* rhombohedral In₅PAs₂Sb₂ in R3m, no. 160: r2SCAN meta-GGA V/N 30.5 Å³/atom